Calculated properties

Crystal	Symmetry	System	Method	E_vac − E_F [eV]
PdSn2SrZn	-	film, in (100) orientation,, about 9 Å thick (on the ordered crystal's own axes), with Au for the outermost Pd	MS-B86bl	3.83
(110)-oriented Ru2Ti3W surface	P4/mmm, #123	6.5 Å film	r²SCAN+SOC	4.66
(110)-oriented RhSbZn surface	F-43m, #216	4.3 Å film	DFT-LDA	4.63
(100)-oriented Pd2SnTi surface	I4/mmm, #139	6.4 Å film	GGA-PBEsol	4.43